We ran RPA@PBEsol on cubic Mn3Ni (Pm-3m) (remark: doubtful: it includes the strain energy of another functional's geometry) and found that its formation energy is 0.05 eV per atom. When tetragonal Sc2InN3 (I4/mmm) (under biaxial strain of +0.75% in the (001) plane) is calculated with GW (G0W0@HSE06), the computed smallest direct gap is 1.728 eV.